According to HSE06+BSE, β-tellurium(IV) oxide (under 8 GPa pressure) has a n(589 nm) with excitonic effects of 2.612. When TeO2 (tellurite, orthorhombic, Pbca) at ambient pressure is measured, the refractive index is 2.18 (at 671 nm).